Computed values

[MACE-MPA-0 (machine-learned potential)] CuPd2W (space group Fmmm): B_0 = 210 GPa